Calculated properties

charge-compensated Y-doped tetragonal ZrO2 (P42/nmc) with Y on 12.5% of cation sites and vacancies on 3.12% of O sites, clamped to the polar phase's (111) plane at +2% biaxial strain, in its own lowest orientation, one quasi-random Zr28Y4O62 cell | r2SCAN+rVV10 (remark: the tetragonal cell is distorted, and is tetragonal only on average) | average Bader charge per Y atom: 2.27 e | average Bader charge per Zr atom: 2.69 e | average Bader charge per O atom: -1.36 e
Pca2_1 HfO2:(Y,Ti) with 12.5% Y and 6.25% Ti on the cation sublattice and 3.12% charge-compensating V_O on the O sublattice, stress-free, one quasi-random Hf26Y4Ti2O62 cell | r2SCAN+rVV10 (remark: the polar phase is strongly distorted) | average Bader charge per Y atom: 2.25 e | average Bader charge per Hf atom: 2.72 e | average Bader charge per Ti atom: 2.33 e | average Bader charge per O atom: -1.36 e